DFT results

In2O3(111) (bixbyite, clean surface), C atom (in C5H7O2; bonded to 3 H and C; one of 2 alike) of reacted acetylacetone (enol) (split into C5H7O2 (on In) and H (on O)), coverage 0.56 per nm²
functional: r²SCAN on r²SCAN+rVV10 geometries
remark: other products may be lower
net Bader charge of the carbon atom in the ground state: -0.11 e
Q_Bader of C (final state, incl. core-hole charge): -1.15 e
number of electrons gained by the adsorbate on core-hole formation from Bader analysis, which overestimates the charge transfer: 0.15
spread of initial-state C 1s binding-energy shifts over like sites (maximum minus minimum): 0.24 eV

second intermediate in the aqueous cleavage of the Si-F bond of Si(OSiH3)3-F (a cluster model of fluorinated SiO2) by water (helped by NH4⁺), 3 further explicit waters, etchant at 1 mol/L, associative path; at this point: adduct
functional: ωB97M-V/SMD//B3LYP-D4
Wiberg bond index of the Si–F bond to the leaving group: 0.47
intrinsic atomic orbital (IAO) charge on the Si center: 1.90 e
intrinsic atomic orbital (IAO) charge of the departing fluorine: -0.63 e

two-atom system of uncharged Al and La in free space, lowest electronic state found, relative to the separate atoms
functional: scalar-relativistic MP2
remark: not checked against measurements
energy relative to the separated atoms at R = 1.2 Å: 69.87 eV
energy relative to the separated atoms at R = 1.3 Å: 48.02 eV
energy relative to the separated atoms at R = 1.4 Å: 32.57 eV
energy relative to the separated atoms at R = 1.5 Å: 21.83 eV
energy relative to the separated atoms at R = 1.6 Å: 14.46 eV
energy relative to the separated atoms at R = 1.8 Å: 5.973 eV

BH3 adsorbed on Ru(0001) precovered with 11.8 F per nm², 1.02 nm² cell
functional: RPBE//rev-vdW-DF2
remark: the same calculation in rev-vdW-DF2 missed its lab check on clean surfaces
surface binding energy of the adsorbate, Eb (negative if bound): -0.51 eV
adsorption energy difference from the bare surface (positive if weaker): 1.86 eV

(101)-oriented α-cristobalite SiO2 with 4.9 single surface silanol groups per square nanometer, etch step (*O)SnF3 + HCl(g) → *OH + SnClF3(g) (HCl breaking the last Sn-O back bond; once the site has reacted with 2 HF; Sn in place of the reacting Si atom; the site also has a dative bond to *OH), 1.63 nm² cell
functional: HSE06-D3(BJ)//r²SCAN+rVV10
remark: not checked against measurements
E_ads = E(surface + reactant) − E(surface) − E(reactant): -0.43 eV
energy of the separated products relative to the separated reactants: 0.55 eV
energy of the separated products relative to the separated reactants for the best site found: 0.47 eV

gaseous NiPr, name: isopropylnitrene
functional: PBE0-D3(BJ)//ωB97X-D3(BJ)
remark: this method's mean absolute error is over its lab check's limit
adiabatic EA: 0.23 eV

Cu2O(100) with 5.6 bridging OH per nm² (a model of copper's native oxide), full inhibitor layer of acetylacetone (enol) (bound by Hacac + OH* → C5H7O2* + H2O), 1.43 nm² cell, 2.8 molecules per nm²
functional: rev-vdW-DF2//r²SCAN+rVV10
remark: r2SCAN+rVV10 missed its lab check on layers' densities and losses
mean ΔE_rxn per molecule: -0.20 eV
ΔEr of re-attaching the weakest-held molecule: -0.30 eV

C dopant in an interstitial position at the Σ5 [001](310) symmetric tilt grain boundary in RuAl of CsCl type, one solute atom per 0.84 nm²
functional: DFT (PBEsol)
remark: not checked against measurements
free-surface minus interface segregation energy per solute atom (Rice-Wang, negative = embrittling), with the most stable site on either fracture surface: -0.72 eV

the gas-phase dissociative ionization e⁻ + TiF2Cl → TiF2⁺ + Cl + 2 e⁻
functional: CCSD(T)//ωB97X-D3(BJ)
remark: not checked against measurements
0 K thermochemical threshold energy: 12.76 eV

amorphous In-Ga-Zn oxide (In:Ga:Zn = 2:1:3), O atom (bonded to 1 In and 3 Zn at 1.96 to 2.17 Å), defect-free, quenched sample 2
functional: HSE06 on r²SCAN geometries
remark: such values missed their lab check; a learned potential made the glass
¹⁷O QCC (C_Q): -1.61 MHz

gas-phase ion-pair formation e⁻ + C2HF3 → CF2=CH⁺ + F⁻ + e⁻, parent molecule: trifluoroethylene
functional: CCSD(T)//ωB97X-D3(BJ)
remark: not checked against measurements; a ground state's spin is unsure
0 K thermochemical threshold energy: 12.08 eV

O in place of one Ti atom 4.2 Å below the TiN(100) surface, O relaxes off the site
functional: rev-vdW-DF2
remark: this method missed its lab check on pure metals; run without spin, though it may be magnetic
reaction energy for substituting O for Ti, consuming H2O(g) and releasing H2(g) and Ti(s): 6.75 eV

atomic Sc adsorbed on Sc/Si-terminated ScSi(010) (axes c < a < b)
functional: rev-vdW-DF2
remark: this method missed its lab check; the program warned about an electronic state
formation energy against Sc(s): 1.38 eV

N_O in amorphous In-Ga-Zn-O (In:Ga:Zn = 1:1:4), at an O site originally bonded to Zn at 1.91 Å, Zn at 1.95 Å, Zn at 1.96 Å, In at 2.18 Å, Fermi level at the conduction band minimum, against ½N2 and ½O2
functional: r2SCAN meta-GGA
remark: a learned potential made the glass; not checked against measurements, and a related check on crystals missed; one site in one model
charged-state formation energy (q = +1): 5.72 eV

interstitially incorporated H2 molecule in amorphous indium-zinc oxide (In:Zn molar ratio of 1:5), mean over sites beside voids
functional: r²SCAN + transition-state theory
remark: a learned potential made the glass; not checked against measurements
log10 of the lowest-barrier hop rate per second for H2 migration, charge 0, at 100 °C: 2.4
log10 of the lowest-barrier hop rate per second for H2 migration, charge 0, at 250 °C: 5.2
log10 of the lowest-barrier hop rate per second for H2 migration, charge 0, at 400 °C: 6.7

a-Ta2O5 slab with 4.7 surface OH per nm², H2O adsorbed on a full inhibitor layer of bis(dimethylamino)dimethylsilane (bound by SiMe2(NMe2)2 + H* → SiC4H12N* + C2H7N; 3.1 per nm²), 1.27 nm² cell
functional: transition-state theory on r²SCAN+rVV10
remark: this method missed its lab check on layers' densities and losses; one patch of a glass that a learned potential made; the slab has a lower form
Arrhenius activation energy Ea,des for desorption of the intact molecule, T = 250 °C: 0.64 eV
log10 of the frequency factor for molecular desorption in s⁻¹ at 250 °C: 16.2
150 °C rate constant for desorption as the intact molecule, as log10(k/s⁻¹): 8.5
250 °C rate constant for desorption as the intact molecule, as log10(k/s⁻¹): 10.0
350 °C rate constant for desorption as the intact molecule, as log10(k/s⁻¹): 11.0
450 °C rate constant for desorption as the intact molecule, as log10(k/s⁻¹): 11.6

2×1-reconstructed Si0.5Ge0.5(100) surface, one Cl per dimer atom, after 6.5 Cl per square nanometre are replaced by F, 1.23 nm² cell
functional: r²SCAN+rVV10
remark: a rebuilt layer, which a real surface needn't reach; one random arrangement of the alloy
initial mean Bader charge on lifted surface Si with 3 bonds to added F: 1.05 e
mean q_Bader(Si) after modification, lifted surface Si bonded to 3 added F atoms: 2.60 e
mean intact Si–Ge back-bond length prior to modification for a raised surface Si atom that binds 3 added F: 2.461 Å
average length of the remaining back bonds to Ge on the modified surface, for lifted surface Si binding 3 added F: 2.345 Å

Si dangling bond (backed by three Si) with added H near the interface of SiO2 on Si(001) (model 3), 0.9 Å into the Si from interface 2
functional: HISS
remark: one site in one model; a lower structure may be missing; the same calculation in HSE06 missed its lab check
energy required to remove the H atom to a free neutral atom at fixed defect charge 0: 3.43 eV
energy required to remove H as a free atom with EF at the top of the Si valence band: 3.43 eV
E_bind (isolated H atom reference, EF = EV + Eg/2 of Si, > 0 if bound): 3.43 eV
energy gained on binding a free hydrogen atom when the Fermi level lies at the conduction band minimum of silicon: 3.30 eV

gas-phase dissociative ionization e⁻ + Si(OEt)3 → Si(OEt)2 + OEt⁺ (rearranged) + 2 e⁻
functional: PBE0-D3(BJ)//ωB97X-D3(BJ)
remark: not checked against measurements
0 K thermochemical threshold energy: 9.16 eV

boron nitride (F-43m), Ti_B at the (111) CTB, a rotation twin, charge +1
functional: r2SCAN meta-GGA
remark: not checked against measurements
dopant segregation energy at the site closest to the fault plane, taken from the side of the polar fault with the lower dopant energy, negative values meaning segregation is favored: -0.057 eV
dopant segregation energy at the most favorable site near the fault, taken from the side of the polar fault with the lower dopant energy, negative values meaning segregation is favored: -0.394 eV

monoclinic zirconia (P2_1/c), O-site Te, on the O site with 4 Zr neighbours at a mean 2.21 Å, net spin 1 μB at charge +5 and 0 μB at charge +4, in a metastable form at charge +4
functional: HSE06 hybrid DFT
remark: it has rearranged away from the named sites; one charge is never the lowest (negative U); an unsure charge correction
configuration-coordinate difference ΔQ between the q = +5 and q = +4 equilibrium geometries: 3.39 amu^½ Å
maximum atomic displacement between charge states +5 and +4: 0.37 Å

tantalum disilicide (P6_222), Ta self-interstitial
functional: PBEsol + transition-state theory with r²SCAN vibrations
remark: the same calculation in r2SCAN missed its lab check on diffusion in compounds; a lower path may exist
log10 D_defect (cm²/s) at 300 °C, in-plane (⊥ c): -8.8

gas-phase dissociative ionization e⁻ + InMe(OEt) → InMe⁺ + OEt + 2 e⁻
functional: ωB97M-V//ωB97X-D3(BJ)
remark: not checked against measurements; a structure keeps a stray imaginary mode
0 K thermochemical threshold energy: 9.18 eV

InGaZnO4 in the amorphous phase, O atom (bonded to 1 Ga and 2 Zn; to 1 Ga and 3 Zn without the defect; 3.01 Å from the defect) at interstitial H (charge +1; as a hydroxyl; nearest metals Ga at 2.3 Å, Zn at 2.4 Å, Zn at 2.6 Å, In at 2.8 Å and In at 2.8 Å)
functional: r2SCAN meta-GGA
remark: not checked against measurements; a learned potential made the glass; includes a lasting rearrangement of the glass; without the cell's charged background, about 0.2 eV higher per unit of positive charge; with the core hole its sign may differ
initial-state chemical shift of the O 1s binding energy from its mean in the defect-free film: -0.57 eV
initial-state O 1s core-level binding energy shift relative to the same atom in the defect-free structure: -0.75 eV

thermal ALD of Mo on Mo(321) from Mo(CO)6, then N2H4, doses: 10 Pa for 2 s then 100 Pa for 10 s, with 5 s purges
functional: a mean-field microkinetic model on rev-vdW-DF2 (worse than guessing on published processes)
remark: this model missed its lab check; every site acts as a step edge in the model; the model has no sink for the precursor's carbon, so any that stays limits growth; saturation is unsure, as dense layers rebuild the surface; unlimited, CVD-like growth from an endless supply of gas, with solid C favoured; the precursor alone deposits more if its residues can form a compound
net Mo gain per ALD cycle at a substrate temperature of 200 °C: 0.44 atoms/nm²

the gas-phase dissociative ionization e⁻ + Nb(SH) → Nb⁺ + SH + 2 e⁻
functional: CCSD(T)//ωB97X-D3(BJ)
remark: not checked against measurements; an atom's spin-orbit lowering may be too small
0 K thermochemical threshold energy: 10.33 eV

anatase TiO2 (I41/amd), Br on O's site
functional: r2SCAN meta-GGA
r_min(Br–O), charge state q = +7: 1.74 Å
displacement of Br from the lattice site in charge state +7: 2.29 Å
r_min(Br–O), charge state q = +5: 1.77 Å
displacement of Br from the lattice site in charge state +5: 1.82 Å
r_min(Br–O), charge state q = +3: 2.01 Å
displacement of Br from the lattice site in charge state +3: 1.56 Å

glassy ZrF4, reaction ZrCl2* + F* + HCl(g) → ZrCl3* + HF(g) at a top Zr atom (originally bonded to 6 F), 1.39 nm² cell
functional: HSE06-D3(BJ)//r²SCAN+rVV10
remark: not checked against measurements; a state may be metastable; one site of one small amorphous model
ligand-uptake reaction energy: 0.66 eV

amorphous Ga-Zn oxide (Ga:Zn = 1:5), Ga atom (neighbours O at 1.80, 1.81 and 1.87 Å; nearest metal Ga at 2.67 Å; 1.4 Å from the defect) at an O vacancy (charge +1; the missing O was bonded to 2 Ga and 1 Zn; nearest metals Ga at 1.4 Å, Ga at 1.7 Å, Zn at 2.6 Å, Zn at 3.1 Å and Zn at 3.2 Å)
functional: r2SCAN meta-GGA
remark: not checked against measurements; a learned potential made the glass; the structure isn't a minimum in HSE06; this method's Ga and In couplings were 30 to 70% too small in two measured radicals; the isotropic part lacks core polarization; this form is never the stable one in HSE06
A_iso(⁶⁹Ga): 619 MHz
principal ⁶⁹Ga hyperfine coupling constant of smallest magnitude: 560 MHz
⁶⁹Ga hyperfine principal value (intermediate in magnitude): 564 MHz
⁶⁹Ga hyperfine principal value (largest in magnitude): 734 MHz

atomic H adsorbed on fluorinated monoclinic HfO2(-111), with 18.3 F per nm², coverage 0.76 per nm²
functional: ωB97M-V//r²SCAN+rVV10
remark: not checked against measurements; the surface is metastable, as it has a lower form; a bond of the surface opens
adsorption energy, negative when adsorption is favourable: -0.43 eV
Ead referenced to 0.5 H2: 1.92 eV

β-silicon nitride, Si-site Mn, in its lowest form at each charge
functional: HSE06 hybrid DFT
remark: the supercell may bias an open shell's anisotropy; it may have changed its form; not checked against measurements
thermodynamic transition level ε(0/-1) relative to the valence band maximum under +2% biaxial strain in the (001) plane: 1.375 eV

*CCCC → *CCC + *C on δ-Ni2Si(100) (Ni-terminated, cell axes b < a < c)
functional: optB88-vdW//rev-vdW-DF2
remark: the same calculation in rev-vdW-DF2 missed its lab check
forward barrier Ea,fwd, referenced to the adsorbed reactant: 2.08 eV